DFT results

Crystal	Case	Functional	Remark	Result
dissociation of adsorbed AlFI2 into adsorbed AlFI and I on the Al/Co-terminated CoAl(110) surface	-	harmonic transition-state theory on r2SCAN+rVV10//rev-vdW-DF2	the same calculation in rev-vdW-DF2 missed its lab check on barriers; the slab's lower magnetic state isn't used	log10 of the reaction probability per collision from the gas (300 °C) 0.0
In-Ga-Zn oxide (amorphous, 4:2:3 metal atomic ratio)	O atom (bonded to 2 In and 2 Zn; 3.14 Å from the defect) at an O vacancy holding two H (charge 0; as two H on metals; the missing O was bonded to 3 In; nearest metals In at 1.9 Å, In at 2.2 Å, In at 2.3 Å, Zn at 2.9 Å and Zn at 3.2 Å)	HSE06 on r2SCAN geometries	such values missed their lab check; a learned potential made the glass	quadrupole coupling C_Q of ¹⁷O 2.04 MHz
amorphous InGaZnO4 with a low mass density of 4.75 g cm⁻³	O atom (bonded to 2 In, 1 Ga and 1 Zn at 2.03 to 2.21 Å), no defects, quench #1	r2SCAN meta-GGA	such values missed their lab check; a learned potential made the glass	quadrupole coupling C_Q of ¹⁷O -1.52 MHz; field-gradient asymmetry η 0.84
hydrogenated amorphous silicon carbide (SiC:H) with 42% H (modelled as Si40C44H60)	reaction Si-Si + H2O → Si-OH + H-Si of one molecule with one Si-Si bond, at one 2.39 Å bond picked for a low transition state, with the attacked Si bonded to 2 C and 2 Si, and the leaving Si to 1 H, 2 C and 1 Si at angles of 98°, 116° and 116° to the bond, with the molecule beside it, before it reacts	r2SCAN+rVV10	the glass is a bond-switching model	Bader charge of the attacked Si 1.68 e; Bader charge of the leaving Si 2.00 e; Bader charge of the molecule's O -1.25 e; Bader charge of the transferred H 0.62 e